First-principles data

Calculations on interstitial Li at the threading mixed (a+c) dislocation in hexagonal gallium nitride (GaN) (P63mc) (Burgers vector 1/3⟨11-23⟩, line along [0001], glide plane (1-100), lowest core structure found, one defect per 10.4 Å of line) with r²SCAN (remark: not checked against measurements) yield a +1/-1 charge-state transition energy at the dislocation core, referenced to the bulk valence band edge of 1.53 eV.
With r²SCAN, we obtain for V_Si at the Si core of the basal-plane 90° Shockley partial in hexagonal silicon carbide (SiC) (P63mc) (4H polytype, Burgers vector 1/3⟨1-100⟩, line along ⟨11-20⟩, glide plane (0001), core structure: glide set, with the double-period reconstruction, one defect per 12.3 Å of line) (remark: not checked against measurements; a neighbour fills the vacancy at the core or in the bulk) a charge transition level ε(-1/-2) in the bulk, relative to the VBM of 2.01 eV and a charge transition level ε(-2/-3) in the bulk, relative to the VBM of 2.33 eV.
Calculations on Zn_i at the 90° Ga-core Shockley partial in cubic gallium arsenide (GaAs) (F-43m) (Burgers vector 1/6⟨112⟩, line along ⟨110⟩, glide plane (111), core structure: glide set, with the double-period reconstruction, one defect per 16.0 Å of line) with r²SCAN (remark: not checked against measurements; includes the potential of a charged line, which depends on the cell) yield a +2/0 charge-state transition energy at the dislocation core, referenced to the bulk valence band edge of 0.64 eV.
Calculations on Cl interstitial at the interstitial-type Frank partial dislocation in cubic silicon (Si) (Fd-3m) (Burgers vector 1/3⟨111⟩, line along ⟨110⟩, fault plane (111), core structure: 5/7 ring, with every atom fourfold, one defect per 15.4 Å of line) with r²SCAN (remark: not checked against measurements) yield a charge transition level ε(+1/0) in the bulk, relative to the VBM of 0.74 eV.